First-principles data

[r2SCAN+U] La15Cu16AlO48 in #8: crystallographic density D_x = 7.00 g/cm³, E_compound − E_competing phases = 53 meV per atom
[r²SCAN] CrZr31O15N33 in #1 (remark: the magnetic order is undecided): largest site-resolved magnetic moment = 0.95 Bohr magnetons
[HSE06] La2ZnO2Te2 in #137: calculated electronic band gap = 2.51 eV
[r2SCAN+rVV10] CaMgGa2 in I-42d: heat of formation = -0.04 eV per atom
[r²SCAN] Sc2GaTe(10-13) in #194: work function = 3.75 eV
[r²SCAN] Ba2Pt2ZnIn in #115: V/N = 26.6 Å^3/atom
[r2SCAN+U] FeIn2SnO6 in #73: bulk modulus B_0 = 168 GPa
[r²SCAN] Ta6NiOs(221) in #200, no spin: surface energy γ = 3.03 J/m2
[r²SCAN] TiZnGa2 in #123: heat of formation = -0.41 eV per atom
[HSE06+D3] Mg2AsCl in #166: calculated smallest valence-to-conduction band separation at the same k-point = 2.80 eV, crystallographic density D_x = 2.66 g/cm³
[r2SCAN+rVV10] (CS2)(S12) in #166, (10-12) slab: surface energy γ = 0.14 J/m2
[HSE06] MgRu(SO4)2 in #12: calculated electronic band gap = 3.47 eV